## SiC (#216), V_Si at the C core of the 90° Shockley partial dislocation, Burgers vector 1/6⟨112⟩, line along ⟨110⟩, glide plane (111), core structure: glide set, with the double-period reconstruction, one defect per 12.3 Å of line
HSE06 on r²SCAN geometries results
remark: not checked against measurements; a neighbour fills the vacancy at the core or in the bulk
most stable charge state at the dislocation core with the Fermi level at mid-gap: 1 e
(+2/+1) transition level above the bulk valence band maximum for the defect at the dislocation core: 1.06 eV
(+1/0) transition level above the bulk valence band maximum for the defect at the dislocation core: 1.42 eV
(0/-1) transition level above the bulk valence band maximum for the defect at the dislocation core: 2.16 eV